When a Ga atom (bonded to 5 O; 2.85 Å from the defect) at an O vacancy holding one H (charge -1; as H on metal; the missing O was bonded to 1 In and 2 Ga; nearest metals Ga at 1.8 Å, Ga at 1.8 Å, In at 2.1 Å, Ga at 3.6 Å and Ga at 3.6 Å) in amorphous In-Ga-Zn oxide (In:Ga:Zn = 2:3:1) is calculated with r²SCAN (remark: not checked against measurements; a learned potential made the glass; it may ionize in a larger cell; metals trap two of the electrons, and in HSE06 such forms are almost never as stable as charge +1; without the cell's charged background, about 0.2 eV higher per unit of positive charge; with the core hole its sign may differ), the initial-state Ga 1s binding-energy shift (relative to its element's mean in the defect-free film) is 0.06 eV and the initial-state Ga 1s binding-energy shift (relative to the same atom without the defect) is 0.08 eV.
We ran r²SCAN on a Ga atom (bonded to 4 O; 3.36 Å from the defect) at an O vacancy (charge 0; the missing O was bonded to 2 In and 1 Ga; nearest metals In at 1.5 Å, Ga at 1.9 Å, Zn at 3.0 Å, In at 3.1 Å and Ga at 3.4 Å) in low-density amorphous InGaZnO4 (4.75 g/cm³) (remark: not checked against measurements; a learned potential made the glass; includes a lasting rearrangement of the glass; with the core hole its sign may differ) and found that its initial-state Ga 1s binding-energy shift (relative to its element's mean in the defect-free film) is -0.31 eV and its initial-state Ga 1s binding-energy shift (relative to the same atom without the defect) is -0.09 eV.
We ran r²SCAN on a Ga atom (neighbours O at 1.78, 1.87, 1.87 and 1.90 Å; nearest metal Ga at 2.81 Å) in amorphous 1:1:2 indium-gallium-zinc oxide (undefected host, quenched structure no. 1) (remark: not checked against measurements; a learned potential made the glass) and found that its initial-state Ga 1s binding-energy shift (relative to its element's mean in the defect-free film) is -0.01 eV.
We ran r²SCAN on a Ga atom (bonded to 6 O; 3.57 Å from the defect) at interstitial H (charge -1; as H on metal; nearest metals Ga at 1.6 Å, Ga at 2.0 Å, Ga at 2.7 Å, Ga at 2.8 Å and Ga at 3.2 Å) in Ga2O3 in the amorphous phase (remark: not checked against measurements; a learned potential made the glass; usually not the lowest form at this charge; without the cell's charged background, about 0.2 eV higher per unit of positive charge; with the core hole its sign may differ) and found that its initial-state Ga 1s binding-energy shift (relative to its element's mean in the defect-free film) is -0.08 eV and its initial-state Ga 1s binding-energy shift (relative to the same atom without the defect) is -0.11 eV.
We ran r²SCAN on a Ga atom (bonded to 5 O; 2.99 Å from the defect) at an O vacancy holding two H (charge 0; as two H on metals; the missing O was bonded to 1 Ga and 3 Zn; nearest metals Zn at 1.7 Å, Zn at 1.9 Å, Zn at 1.9 Å, Ga at 2.4 Å and In at 3.5 Å) in amorphous In-Ga-Zn oxide (In:Ga:Zn = 1:2:1) (remark: not checked against measurements; a learned potential made the glass; includes a lasting rearrangement of the glass; with the core hole its sign may differ) and found that its initial-state Ga 1s binding-energy shift (relative to its element's mean in the defect-free film) is -0.24 eV and its initial-state Ga 1s binding-energy shift (relative to the same atom without the defect) is -0.21 eV.
When a Ga atom (bonded to 4 O; 3.35 Å from the defect) at interstitial H (charge +1; as a hydroxyl; nearest metals Ga at 2.5 Å, Zn at 2.5 Å, In at 3.0 Å, Ga at 3.4 Å and In at 3.4 Å) in amorphous 1:4:1 indium-gallium-zinc oxide is calculated with r²SCAN (remark: not checked against measurements; a learned potential made the glass; without the cell's charged background, about 0.2 eV higher per unit of positive charge; with the core hole its sign may differ), the initial-state Ga 1s binding-energy shift (relative to its element's mean in the defect-free film) is 0.03 eV and the initial-state Ga 1s binding-energy shift (relative to the same atom without the defect) is 0.02 eV.
We ran r²SCAN on a Ga atom (bonded to 4 O; 3.00 Å from the defect) at interstitial H (charge +1; as a hydroxyl; nearest metals Ga at 2.4 Å, In at 2.7 Å, In at 2.7 Å, Ga at 3.0 Å and Zn at 3.3 Å) in amorphous In-Ga-Zn oxide (In:Ga:Zn = 1:3:2) (remark: not checked against measurements; a learned potential made the glass; without the cell's charged background, about 0.2 eV higher per unit of positive charge; with the core hole its sign may differ) and found that its initial-state Ga 1s binding-energy shift (relative to its element's mean in the defect-free film) is -0.22 eV and its initial-state Ga 1s binding-energy shift (relative to the same atom without the defect) is 0.17 eV.
When a Ga atom (bonded to 5 O; 3.95 Å from the defect) at interstitial H (charge -1; as a hydroxyl; nearest metals Ga at 2.6 Å, Ga at 2.6 Å, Ga at 2.7 Å, Ga at 2.8 Å and Ga at 2.8 Å) in amorphous In-Ga oxide (In:Ga = 1:5) is calculated with r²SCAN (remark: not checked against measurements; a learned potential made the glass; metals trap two of the electrons, and in HSE06 such forms are almost never as stable as charge +1; includes a lasting rearrangement of the glass; without the cell's charged background, about 0.2 eV higher per unit of positive charge; with the core hole its sign may differ), the initial-state Ga 1s binding-energy shift (relative to its element's mean in the defect-free film) is -0.06 eV and the initial-state Ga 1s binding-energy shift (relative to the same atom without the defect) is 0.02 eV.
When a Ga atom (bonded to 4 O; 3.32 Å from the defect) at interstitial H (charge -1; as H on metal; nearest metals In at 1.9 Å, In at 2.0 Å, Ga at 3.2 Å, Ga at 3.3 Å and In at 3.3 Å) in amorphous In-Ga-Zn oxide (In:Ga:Zn = 2:1:1) is calculated with r²SCAN (remark: not checked against measurements; a learned potential made the glass; usually not the lowest form at this charge; without the cell's charged background, about 0.2 eV higher per unit of positive charge; with the core hole its sign may differ), the initial-state Ga 1s binding-energy shift (relative to its element's mean in the defect-free film) is -0.17 eV and the initial-state Ga 1s binding-energy shift (relative to the same atom without the defect) is -0.07 eV.
We ran r²SCAN on a Ga atom (bonded to 5 O; to 4 O without the defect; 2.71 Å from the defect) at interstitial H (charge +1; as a hydroxyl; nearest metals Ga at 2.3 Å, In at 2.5 Å, In at 2.5 Å, Ga at 2.7 Å and Ga at 2.9 Å) in amorphous In-Ga-O with In:Ga = 1:2 (remark: not checked against measurements; a learned potential made the glass; without the cell's charged background, about 0.2 eV higher per unit of positive charge; with the core hole its sign may differ) and found that its initial-state Ga 1s binding-energy shift (relative to its element's mean in the defect-free film) is 0.20 eV and its initial-state Ga 1s binding-energy shift (relative to the same atom without the defect) is 0.10 eV.